DFT results

At the r2SCAN level, ordered In0.75Al0.25 [R-3m] shows an In-5s N(EF) per eV per In atom of 0.14, an In-5p N(EF) per eV per In atom of 0.29 and an Al-3p N(EF) per eV per Al atom of 0.30.